First-principles data

HSE06@PBE gives a freestanding sheet of hexagonal Mo1 S1 Se1 [P63mc] (2 layers) (remark: doubtful) an ionization energy of 6.01 eV.